Simulation summary

compound  space group  system  theory  remark  formation enthalpy [eV]
SrIn₈  I4/mmm, tetragonal  neutral In monovacancy (next to 11 In and 1 Sr), 27-atom supercell, In-rich conditions  DFT-r2SCAN  -  0.16
InGa6As4Sb3  P1  neutral Sb-on-As antisite (site 1 of 4), 28-atom cell, from the pure elements  DFT (LDA)  doubtful: it includes the strain energy of another functional's geometry  0.34